Computed values

Task: estimate the HSE06+D3 result for AsSI [P3m1].
Answer: theoretical minimum vertical band gap 2.143 eV

Task: estimate the r²SCAN result for ordered Ba₀.₂₅Ca₀.₇₅Pb₂ [R32].
Answer: average volume per atom 37 Å³/atom

Task: estimate the DFT-LDA result for CdPb₄TeSe₄ [I4/m].
Answer: average volume per atom 27 Å³/atom

Q: What does EAM (force field) give for Ag₅Pt₃ [R3̄m] (remark: without LO-TO splitting)?
A: The highest-frequency Γ mode without LO–TO splitting is 223 1/cm.

Task: estimate the vdW-DF3-opt2 result for Zr4InSiN2 [P-6m2].
Answer: formation energy per atom -1.3 eV per atom

Task: estimate the HSE result for Ag2InGaSe2Te2 [C2].
Answer: lowest q = 0 optical phonon frequency ν_opt (minus sign if imaginary) 27.54 1/cm

Q: What does DFT-LDA give for AgTiZr [I4mm] (-1% uniaxial strain along [100])?
A: The DOS within ~0.2 eV of E_F is 0.810 states/eV per atom and the mean magnitude of the group velocity on the Fermi surface is 3.013 10⁵ m/s.

Task: estimate the PET-OMAD-S (machine-learned potential) result for PtIrMo₆ [Pm3̄].
Answer: transverse wave speed c_T in a polycrystalline solid 2.705 km s⁻¹ and elastic Debye temperature θ_D 365.6 K

Q: What does AM05 give for Zr₂ScMg [P4mm]?
A: The average volume per atom is 23 Å³/atom.

Task: estimate the r²SCAN result for Mg4SeTe3 [Pmn21].
Answer: formation energy per atom -1.2 eV per atom

Q: What does rSCAN give for Hf2TaSi6 [C222]?
A: The theoretical bandgap is 0.0 eV.

Task: estimate the r²SCAN result for TaVO₄ [F222] (remark: not the ground state).
Answer: net magnetic moment μ 0.0 Bohr magnetons per atom

Task: estimate the HSE result for Nb₄N₅ [I4/m] (+1.5% uniaxial strain along [100]).
Answer: theoretical bandgap 0.0 eV

Q: What does MACE-MPA-0 (machine-learned potential) give for Rh₃Ru₅ [Amm2]?
A: The formation energy per atom is 0.0 eV per atom.

Task: estimate the r2SCAN-L result for zincblende BeSe [F4̄3m] (+3% biaxial strain in the (001) plane, other dimensions held).
Answer: E(ε) − E(0) 16.43 meV per atom and average in-plane normal stress (+ tensile, − compressive) 4.853 GPa

Task: estimate the GAM result for La2Y2BiSb [Imma].
Answer: average volume per atom 33 Å³/atom